Calculated properties

| Compound | System | Theory | Remark | Result |
|---|---|---|---|---|
| Al(CH<sub>3</sub>)<sub>3</sub> adsorbed on a Ru(10-15) slab already carrying 2.4 Me-amd per nm² | 1.69 nm² cell, Me-amd: N,N'-dimethylacetamidinate | rev-vdW-DF2 | this method missed its lab check on clean surfaces; an adsorbed state may be short-lived; it may split as it lands; the clean surface was searched harder than the layer; the clean surface's cell may differ in width | change in adsorption energy from the clean surface (positive if weaker) 0.63 eV |
| free-standing puckered GeS ML with Al at one Ge site | - | HSE06 | such sites, shapes and spins missed their lab check | net spin moment (charge +1) 0.0 μB; distance from the Al atom to its nearest neighbour, S (charge +1) 2.26 Å; Bader charge of the Al atom (charge +1) 2.32 e; net spin moment (charge 0) 1 μB; distance from the Al atom to its nearest neighbour, S (charge 0) 2.22 Å; Bader charge of the Al atom (charge 0) 2.32 e |